1. orthorhombic Ce4CuPt3In2 [Amm2]: DFT-HSE06 (remark: doubtful: it includes the strain energy of another functional's geometry) alloy formation enthalpy from the P4/mbm parent compounds Ce2Pt2In and Ce2Cu2In -18.24 meV atom⁻¹